Ga1 Pd1 Ru1 Zr1 (No. 119)
functional: r2SCAN
mean imaginary dielectric constant ε₂ due to interband transitions at wavelengths of 800 to 2500 nm: 19

B1 Ni1 Ru2 Sc1 (No. 123)
functional: r2SCAN
mean imaginary dielectric constant ε₂ due to interband transitions at wavelengths of 800 to 2500 nm: 25

B6 Rh1 Sc2 (No. 55)
functional: r2SCAN
mean imaginary dielectric constant ε₂ due to interband transitions at wavelengths of 800 to 2500 nm: 23

Ti3Co2Au (P4/mmm)
functional: r2SCAN
mean imaginary dielectric constant ε₂ due to interband transitions at wavelengths of 800 to 2500 nm: 35

Ga9 Ir2 Y3 (No. 71)
functional: r2SCAN
mean imaginary dielectric constant ε₂ due to interband transitions at wavelengths of 800 to 2500 nm: 28

Ni1 Sn1 Te1 (No. 29)
functional: r2SCAN
mean imaginary dielectric constant ε₂ due to interband transitions at wavelengths of 800 to 2500 nm: 32

La4AsTe3 (Cmmm)
functional: r2SCAN+rVV10
mean imaginary dielectric constant ε₂ due to interband transitions at wavelengths of 800 to 2500 nm: 10

C5 Ni3 Y4 (No. 12)
functional: r2SCAN
mean imaginary dielectric constant ε₂ due to interband transitions at wavelengths of 800 to 2500 nm: 28